Calculated properties

## ErAsSe (space group Pnma), at 300 K
r²SCAN results
median free path (heat carriers): 17 nm
median speed (heat carriers): 2.0 km/s
median lifetime (heat carriers): 9.4 ps

## Mg$_2$MnCr$_3$S$_8$ (space group R$\bar{3}$m, No. 166), 600 K
r²SCAN results
median free path (heat carriers): 44 nm
median speed (heat carriers): 3.5 km/s
median lifetime (heat carriers): 11 ps